Computed values

formula, symmetry, functional, surface energy σ [J/m^2]
(010) As₉Bi₇O₂₄ surface, P1, r2SCAN, 0.11